DFT results

Q: What does r2SCAN give for the O_P–N_P pair in 3C-gallium phosphide (charge 0, Cs symmetry, local vibrational mode: the 2nd highest of 5)?
A: The proportion of the vibrational mode's kinetic energy localised on the nitrogen of the defect is 0.91, the greater of the fractional contributions to the mode kinetic energy from the 2 Ga neighbours 2.05 Å away from the N of the defect is 0.02, the lesser of the fractional contributions to the mode kinetic energy from the 2 Ga neighbours 2.05 Å away from the N of the defect is 0.02 and the angle between ⟨110⟩ and the displacement of the defect N atom is 0 degrees.